Simulation summary

gaseous BCl3(PH3)⁻, doublet, anion of: trichloro(phosphine)boron / ωB97X-D3(BJ) / zero-point energy EZP 0.868 eV / lowest harmonic frequency 129 1/cm / highest harmonic frequency ω_max 2440 1/cm
gaseous ZnMe(Me-amd)⁺, doublet, cation of: (N,N'-dimethylacetamidinato)(methyl)zinc / ωB97X-D3(BJ) / zero-point energy EZP 4.514 eV
gaseous RuCp(CO)2, name: dicarbonyl(cyclopentadienyl)ruthenium / ωB97X-D3(BJ) / zero-point energy EZP 2.784 eV
gaseous Ir(NH2)3, name: triamidoiridium / ωB97X-D3(BJ) / zero-point energy EZP 2.172 eV